Simulation summary

crystal  space group  functional  remark  top zone-centre optical mode [1/cm]
ordered MnZr0.5Ti0.5O3  R3  PET-OMat-S (machine-learned potential)  without LO-TO splitting  632